Computed values

Cs2Na2HfTe4 (C222) by MS0 → direction-averaged hole mass m_h (harmonic mean) 1.035 m_0